Calculated properties

Pb₄CdHgS₄Se₂ in No. 1 by r2SCAN => maximum zone-centre vibrational frequency of the computational cell 263.0 1/cm, energy relative to the composition-weighted average of Pb₂CdS₂Se and Pb₂HgS₂Se in their Cm forms 0.202 meV atom⁻¹
Ca₂AgIn in No. 225 by LDA => electronic density of states near the Fermi level (within about 0.2 eV) 0.672 states/eV per atom, average Fermi velocity 6.374 10⁵ m/s